Calculated properties

With DFT-PBEsol, we obtain for a Pt6Ni5P(001) slab (space group No. 71) (11.5 Å thick layer) a surface energy γ of 2.3 J/m^2.
With SevenNet-0 (machine-learned potential), we obtain for a Pb3SeTe2(001) slab (space group No. 71) (13.4 Å thick layer) a surface energy γ of 0.2 J/m^2.
Calculations on a MnFe2Ni2(0001) slab (space group No. 166) (4.0 Å thick layer) with PBEsol+SOC (remark: doubtful: it includes the strain energy of another functional's geometry) yield a surface energy γ of 2.4 J/m^2.
With PBEsol+SOC, we obtain for a Hf2VPt(110) slab (space group No. 123) (9.2 Å thick layer) (remark: doubtful: it includes the strain energy of another functional's geometry) a surface energy γ of 2.2 J/m^2.
With DFT-PBEsol, we obtain for a Pd4CuSn(010) slab (space group No. 12) (12.9 Å thick layer) a surface energy γ of 1.7 J/m^2.
Calculations on a ScPd5Ag2(100) slab (space group No. 139) (9.9 Å thick layer) with WC (remark: doubtful: it includes the strain energy of another functional's geometry) yield a surface energy γ of 1.7 J/m^2.
With SevenNet-l3i5 (machine-learned potential), we obtain for a dittmarite-type KH2NiPO5(100) slab (11.0 Å thick layer) a surface energy γ of 0.4 J/m^2.
Calculations on a CoAgAl2(100) slab (space group No. 119) (9.1 Å thick layer) with PET-OMat-S (machine-learned potential) yield a surface energy γ of 1.4 J/m^2.